First-principles data

crystal  symmetry  system  theory  remark  result
Nb₁ on α-cristobalite SiO2(101) bearing 4.9 F per nm²  -  adsorbed without reacting with the surface  r2SCAN+rVV10  this method missed its lab check; rests on an intact structure that is metastable against reacting with the surface  −E_ads, relative to the free atom (positive for stable adsorption) 0.45 eV
bare GaN(10-10)  -  etch step CF3I(g) → CF3 (on 1 Ga) + I (on 1 Ga), where the CF3 is held only through its F, with no bond from its C to the surface (CF3I breaking its C-I bond), 0.99 nm² cell  r2SCAN+rVV10  so low a frequency is only rough  lower limit for the imaginary reaction-coordinate frequency of the activated complex 34 1/cm
gas-phase ion-pair formation e⁻ + Ge(Me-amd)2 → Ge(Me-amd)⁺ + Me-amd⁻ + e⁻  -  Me-amd: N,N'-dimethylacetamidinato  ωB97M-V//ωB97X-D3(BJ)  not checked against measurements  thermochemical threshold Eth(0 K) 7.00 eV
bare Si(100), with buckled dimers (p(2×2))  -  Si atom (in C4H12NSi; bonded to 2 H and N, and to Si of the surface) of reacted SiH2(NEt2)2 (split into C4H12NSi (on Si) and C4H10N (on Si)), coverage 0.42 per nm²  HSE06 ΔSCF on r2SCAN+rVV10 geometries  its lab check passed, but had no case like this; other products may be lower  Si 2p3/2 core ionization energy (relative to the vacuum level of the surface with no adsorbate, calibrated using one experimental peak) 106.20 eV; ΔEB(Si 2p3/2) relative to the substrate line 1.90 eV
monoclinic zirconium oxide  P2_1/c  Ag_{Zr} center  DD-RSH-CAM  less sure for a partly filled d or f shell  transition level ε(+1/-1) measured from the VBM 2.07 eV; transition level ε(+1/-1) measured down from the CBM 4.25 eV
Br diffusion along the Σ11 [1-10] symmetric tilt boundary with a (113) boundary plane in fcc Rh  -  -  RPBE  the same calculation in r2SCAN missed its lab check  Q along [1-10] (formation + migration) 2.05 eV; Q along [33-2] (formation + migration) 2.65 eV; change in diffusion activation energy from bulk to boundary (direction of lowest activation energy) -0.67 eV; difference between grain-boundary and bulk activation energies plus segregation energy (lowest-barrier direction) -1.33 eV
reaction Me-amd* → CH3NC(CH3)NCH2* + H* on Ru(10-15) precovered with 17.7 Si per nm²  -  1.35 nm² cell, Me-amd: N,N'-dimethylacetamidinate  rev-vdW-DF2  not checked against measurements; the surface itself rearranges; the layer rearranges into a lower form than its reference; an adsorbed state may be short-lived; the layer is metastable  reaction energy with each species adsorbed separately -0.35 eV
RuTi  Pm-3m  vacancy-assisted Li migration, on the Ti sublattice, in a pair with one Ti vacancy  r2SCAN meta-GGA  not checked against measurements; may not be converged with the cell's size  binding energy of the solute–vacancy pair (positive values mean binding) -0.36 eV
solid Ti(C11H19N2)3(C2H2N3) (C11H19N2 has SMILES CC(C)(C)c1cc(C(C)(C)C)[n-]n1, C2H2N3 has SMILES c1nc[n-]n1)  -  molecular crystal, space group P21/c, Z = 4 in the primitive cell  rev-vdW-DF2  this method missed its lab check on differences between like compounds; this functional's sublimation energies depend on the pseudopotentials  sublimation energy at 0 K without ZPE 181.9 kJ/mol; latent heat of sublimation at 298 K, estimated by subtracting 2RT from the static energy 177.0 kJ/mol; E_coh (relative to isolated molecules at the in-crystal geometry) 189.9 kJ/mol; energy change on relaxing an isolated molecule from its crystal geometry -7.9 kJ/mol
zinc telluride  F-43m  Sb_{Te} center, charge state -1  r2SCAN meta-GGA  -  isotropic on-site force constant of Sb 10.5 eV/Å²
orthorhombic (Pca2_1) Hf0.5Zr0.5O2(001) ferroelectric capacitor with Mo(110) electrodes at zero bias  -  8 cation planes thick, ordered alloy, bcc Mo strained to fit the film, single domain, polarization counted from cubic fluorite, with Sn in place of all the outermost cations at its top interface, polarized away from the top interface  PBEsol with a finer k-mesh on r2SCAN+rVV10 geometries  the same calculation in HSE06 missed its lab check; an interface reacted  electron Schottky barrier height with polarization pointing away from the interface 2.13 eV; electron barrier height for polarization directed toward the interface 1.29 eV; hole Schottky barrier height with polarization pointing away from the interface 1.89 eV; Schottky barrier for holes ΦBp (P toward the contact) 2.73 eV
a shorted capacitor of polar (Pca21) HfO2 (001) between Ti-ended TiN(111) electrodes  -  8 cation planes thick, rock-salt TiN strained to fit the film, abrupt single-domain model, polarization counted from cubic fluorite, with 1 O removed for each outermost cation at its top interface, at the bottom electrode  RPBE on r2SCAN+rVV10 geometries  the same calculation in r2SCAN+rVV10 missed its lab check; electrons in the film probably pin an interface's barrier; includes any change in the interface's bonding  ΔφBn on switching P from pointing toward the electrode to pointing away from it -0.26 eV